Calculated properties

AlGa3GeO8 (Cm, No. 8); r²SCAN; cell volume per atom 10.6 Å³/atom
In2BiSb (P4mm); WC (remark: doubtful: it includes the strain energy of another functional's geometry); energy relative to the composition-weighted average of InBi and InSb in their P4/nmm forms 2.052 meV atom⁻¹
Ag3B (P6322, No. 182), lattice parameters set to Pd3B values; GGA-PBEsol; mean density of states in a window of roughly ±0.2 eV centred on E_F 0.189 states/eV per atom
Ni5AlAs (P4/mmm, No. 123); r²SCAN; cell volume per atom 11.8 Å³/atom